DFT results

With DFT-r2SCAN, we obtain for Li3Mn2ZrSe6 [C2/m] a saturation magnetization of 0.44 T and a spin polarization of the density of states at the Fermi level of 100 %. With r2SCAN+U, we obtain for cubic RhNiF₆ [#225] a saturation magnetization of 0.30 T. Calculations on orthorhombic AlAg₃Ba₂ [#69] with DFT-r2SCAN yield a saturation magnetization of 0.021 T and a spin polarization of the density of states at the Fermi level of -9 %. Calculations on tetragonal PdNi₂Mn [#123] with DFT-r2SCAN yield a saturation magnetization of 1.28 T and a spin polarization of the density of states at the Fermi level of -40 %.